DFT results

Calculations on a gold substitutional (AuSi) in Si (charge +1, spin 1, about Cs symmetry, nucleus: Si with 4 Si at 2.35 to 2.36 Å, 5.94 Å from the atom with the most spin, mean of 2 alike) with PBEsol on HSE06 geometries (remark: the ground state is unsure) yield a spin-up minus spin-down electron count in the atom's Voronoi cell of 0.032 electrons.
Calculations on nitrogen at an interstitial site adjacent to nitrogen at an interstitial site (N_i–N_i) in 4H-SiC (4H polytype, charge +1, spin 1/2, about C1 symmetry, nucleus: Si with 2 N at 1.67 to 1.73 Å and 3 C at 1.79 to 2.24 Å, 1.67 Å from the atom with the most spin) with PBEsol on HSE06 geometries (remark: this charge is never the stable one) yield a spin-up minus spin-down electron count in the atom's Voronoi cell of 0.012 electrons.